{"formula": "Y₂SiP₄O₁₅", "sg": "P2₁2₁2", "xc": "r2SCAN", "conduction-band effective mass [m₀]": 0.56}
{"formula": "Cu2MoS4", "sg": "P-42m", "xc": "r2SCAN+rVV10", "conduction-band effective mass [m₀]": 1.20}